First-principles data

compound  system  functional  remark  result
gaseous In(iPr-fmd)2  name: bis(N,N'-diisopropylformamidinato)indium  binary-encounter-Bethe (BEB) theory on Hartree-Fock orbitals with an ωB97M-V threshold  this method missed its lab check  σ_max (total electron-impact ionization) 47.2 Å²
gaseous NbF5(OMe2)  name: (dimethyl ether)pentafluoroniobium  binary-encounter-Bethe (BEB) theory on G0W0 levels//ωB97X-D3(BJ)  not checked against measurements  σ_max (total electron-impact ionization) 17.0 Å²; electron kinetic energy at the ionisation cross-section peak (E_peak) 103 eV
gaseous Nb(NtBu)F3  name: (tert-butylimido)trifluoroniobium  binary-encounter-Bethe (BEB) theory on G0W0 levels//ωB97X-D3(BJ)  not checked against measurements  σ_max (total electron-impact ionization) 20.6 Å²; electron kinetic energy at the ionisation cross-section peak (E_peak) 87 eV
gaseous SiBrI2  name: bromodiiodosilyl radical  binary-encounter-Bethe (BEB) theory on Hartree-Fock orbitals with an ωB97M-V threshold  this method missed its lab check  σ_max (total electron-impact ionization) 17.1 Å²
gaseous In(C5Me5)  name: (pentamethylcyclopentadienyl)indium  binary-encounter-Bethe (BEB) theory on Hartree-Fock orbitals with an ωB97M-V threshold  this method missed its lab check  σ_max (total electron-impact ionization) 28.8 Å²
gaseous Nb(OH)3  name: trihydroxoniobium  binary-encounter-Bethe (BEB) theory on G0W0 levels//ωB97X-D3(BJ)  not checked against measurements; a ground state's spin is unsure  σ_max (total electron-impact ionization) 12.5 Å²; electron kinetic energy at the ionisation cross-section peak (E_peak) 78 eV
gaseous S(NH2)2  name: diamidosulfur  binary-encounter-Bethe (BEB) theory on G0W0 levels//ωB97X-D3(BJ)  this method missed its lab check  σ_max (total electron-impact ionization) 9.56 Å²
gaseous Hf(NH2)4  name: tetraamidohafnium  binary-encounter-Bethe (BEB) theory on G0W0 levels//ωB97X-D3(BJ)  not checked against measurements  σ_max (total electron-impact ionization) 16.9 Å²; electron kinetic energy at the ionisation cross-section peak (E_peak) 74 eV